DFT results

GGA-PBEsol predicts that the band of the antisymmetric Si-N stretch of NH bonded to two Si (one mode per cell) at the reacting site before the step N-H* + Hf(OMe)4 → N-Hf(OMe)3* + MeOH on β-Si3N4(0001) with 6.0 NH2 and 6.0 NH per nm² (1.5 nm² cell) (remark: not checked against measurements; less sure, as it couples to atoms that were held; rough, from few k-points) has an infrared intensity (per cell, summed over both in-plane directions) of 390 km/mol. RPBE//rev-vdW-DF2 gives the dissociation of adsorbed CHC into adsorbed C2 and H on the Hf/N-terminated HfN(100) surface (remark: not checked against measurements; the program warned about an electronic state) a reaction energy (each species adsorbed separately) of 0.31 eV.